Simulation summary

We ran HSE06 hybrid DFT on a vanadium atom occupying an aluminum lattice site in wurtzite AlN in P63mc, no. 186 and found that its V–N nearest-neighbour bond length for charge -1 is 2.04 angstrom and its V dopant offset from the lattice site at q = -1 is 0.07 angstrom.
We ran r2SCAN meta-GGA on a vanadium atom occupying an aluminum lattice site in Al7BN8 in Cm, no. 8 (an ordered alloy, on the 4b site with 4 N neighbours at a mean 1.90 Å) and found that its V–N nearest-neighbour bond length for charge -1 is 2.04 angstrom, its V dopant offset from the lattice site at q = -1 is 0.24 angstrom, its V–N nearest-neighbour bond length for charge -2 is 2.04 angstrom and its V dopant offset from the lattice site at q = -2 is 0.30 angstrom.
When vanadium (V, which isn't a vacancy) on B's site in h-BN in P63/mmc is calculated with HSE06 hybrid DFT, the V–N nearest-neighbour bond length for charge -1 is 1.92 angstrom and the V dopant offset from the lattice site at q = -1 is 1.20 angstrom.